Computed values

amorphous ternary oxide containing gallium and zinc in a mole ratio of 2 to 1, Ga atom (with a share of the trapped electrons; neighbours O at 1.88, 1.92 and 1.93 Å; nearest metal Ga at 2.57 Å; 1.58 Å from the defect) at an O vacancy (charge 0; the missing O was bonded to 3 Ga; nearest metals Ga at 1.6 Å, Ga at 1.7 Å, Ga at 2.4 Å, Ga at 2.8 Å and Zn at 3.1 Å); HSE06 on r²SCAN geometries (remark: such values missed their lab check; a learned potential made the glass; includes a lasting rearrangement of the glass); ⁷¹Ga QCC (C_Q): -14.8 MHz; η (EFG): 0.26
amorphous oxide with a metal composition of In:Ga:Zn = 1:1:2, Ga atom (neighbours O at 1.82, 1.83 and 1.85 Å; H at 1.67 Å; nearest metal Zn at 2.97 Å; 1.67 Å from the defect) at an O vacancy holding one H (charge -1; as H on metal; the missing O was bonded to 1 Ga and 2 Zn; nearest metals Ga at 1.8 Å, Zn at 2.0 Å, Zn at 2.6 Å, Zn at 3.2 Å and Zn at 3.7 Å); HSE06 on r²SCAN geometries (remark: such values missed their lab check; a learned potential made the glass; it may ionize in a larger cell; metals trap two of the electrons, and in HSE06 such forms are almost never as stable as charge +1; includes a lasting rearrangement of the glass; the sign means little, as η is near 1); ⁷¹Ga QCC (C_Q): -12.3 MHz; η (EFG): 0.94
amorphous ternary oxide containing gallium and zinc in a mole ratio of 1 to 2, Ga atom (neighbours O at 1.92, 1.93, 1.96 and 1.99 Å; H at 1.62 Å; nearest metal Zn at 2.97 Å; 1.62 Å from the defect) at an O vacancy holding two H (charge 0; as two H on metals; the missing O was bonded to 1 Ga and 3 Zn; nearest metals Zn at 1.6 Å, Ga at 1.9 Å, Zn at 1.9 Å, Zn at 3.0 Å and Zn at 3.2 Å); r²SCAN (remark: such values missed their lab check; a learned potential made the glass; the sign means little, as η is near 1); ⁷¹Ga QCC (C_Q): 16.6 MHz; η (EFG): 0.93
amorphous oxide with a metal composition of In:Ga:Zn = 1:3:2, Ga atom (bonded to 5 O; 3.73 Å from the defect) at an O vacancy holding one H (charge +1; as H on metal; the missing O was bonded to 2 In, 1 Ga and 1 Zn; nearest metals In at 2.1 Å, In at 2.2 Å, Ga at 2.2 Å, Zn at 2.6 Å and Zn at 3.6 Å); r²SCAN (remark: such values missed their lab check; a learned potential made the glass); ⁷¹Ga QCC (C_Q): 16.8 MHz; η (EFG): 0.57